DFT results

PBEsol, on the structure from r2SCAN predicts that KCdAu3(CN)6 (space group C2) has an ε_∞ (PBEsol) of 3.39.
PBEsol, on the structure from HSE06 predicts that Mg3CdS4 (space group Pmn2_1) has an ε_∞ (PBEsol) of 4.56.
PBEsol, on the structure from r2SCAN+D4 gives AsCl3 (space group P212121) an ε_∞ (PBEsol) of 3.18.
PBEsol, on the structure from r2SCAN gives ZnV2O6 (space group P-1) an ε_∞ (PBEsol) of 2.71.